First-principles data

When the band of the Si-N stretch of NH2 bonded to Si (mixed with the bend of NH bonded to two Si; motion of the slab's own bonds; 2 modes per cell) at the reacting site after the step N-HfCl3* + NH3 → N-HfCl2(NH2)* + HCl (earlier: HfCl4 binds at N-H and loses Cl as HCl) on β-Si₃N₄(0001) surface terminated with 6.0 NH₂ and 6.0 NH per nm² (simulation cell of 1.5 nm²) is calculated with PBEsol (remark: not checked against measurements; the product may have lower forms), the infrared intensity (per cell, field normal to the surface) is 1.5 km/mol.
We ran r2SCAN+rVV10 on the band of the antisymmetric C-H stretch of CH3 bonded to Si (6 modes per cell) at the reacting site before the step O-SiMe3* + MoO2Cl2 → O-MoO2Cl* + SiMe3Cl (earlier: SiMe3(NMe2) binds at O-H and loses NMe2 as HNMe2) on α-cristobalite SiO2(101) with 4.9 single silanols per nm² (1.6 nm² cell) (remark: not checked against measurements) and found that its infrared intensity (per cell, field normal to the surface) is 17 km/mol.
When the band of the Si-Cl stretch of Cl bonded to Si (one mode per cell) at the reacting site before the step HfCl3* → HfCl2* + Cl* (earlier: HfCl4 dissociates at its bond to Cl) on clean Si(100)-p(2×2) with buckled dimers (simulation cell of 1.2 nm²) is calculated with PBEsol (remark: not checked against measurements), the infrared intensity (per cell, field normal to the surface) is 16 km/mol.
When the band of the C-O stretch of CO bonded to Ru (one mode per cell) at the reacting site after the step CoCp(CO)2 → Co(C5H5)(CO)* + CO* on pristine Ru(0001) slab (simulation cell of 1.0 nm²) is calculated with rev-vdW-DF2 (remark: not checked against measurements; the product may have lower forms), the infrared intensity (per cell, field normal to the surface) is 110 km/mol.
We ran r2SCAN+rVV10 on the band of the bend of OH bonded to Hf (one mode per cell) at the reacting site before the step O-H* + ZrCl4 → O-ZrCl3* + HCl on hydroxylated monoclinic HfO2(-111), with 2.3 terminal OH and 2.3 bridging OH per nm² (1.3 nm² cell) (remark: not checked against measurements) and found that its infrared intensity (per cell, field normal to the surface) is 28 km/mol.
When the band of the symmetric Si-O stretch of O bonded to Ga and Si (mixed with the Ga-O stretch of O bonded to Ga and Si; one mode per cell) at the reacting site after the step O-H* + O-Si(SiCl3)Cl2* → (O)2Si(SiCl3)Cl* + HCl (earlier: Si2Cl6 binds at O-H and loses Cl as HCl; SiCl3 = trichlorosilyl) on a-InGaZnO₄ (6.9 OH/nm²) (simulation cell of 1.2 nm²) is calculated with rev-vdW-DF2 (remark: not checked against measurements; one small patch, and a learned potential made the glass; the product may have lower forms), the infrared intensity (per cell, field normal to the surface) is 47 km/mol.
We ran r2SCAN+rVV10 on the band of the symmetric Ru-C stretch of C bonded to O and Ru (mixed with the skeletal bend at C bonded to O and Ru; one mode per cell) at the reacting site after the step Ru(chd)(CO)3 → Ru(chd)(CO)2* + CO (chd = 1,3-cyclohexadiene) on (0001)-oriented α-Al₂O₃ with a hydroxylated surface (15.3 bridging OH sites/nm²) (simulation cell of 1.4 nm²) (remark: not checked against measurements; the product may have lower forms) and found that its infrared intensity (per cell, field normal to the surface) is 3.7 km/mol.
When the band of the C-H stretch of CH bonded to two C and two Mo (4 modes per cell) at the reacting site before the step C5H5* → C5H4* + H* (earlier: Cp is adsorbed alone) on bare Mo(110) (1.1 nm² cell) is calculated with rev-vdW-DF2 (remark: not checked against measurements), the infrared intensity (per cell, field normal to the surface) is 1.0 km/mol.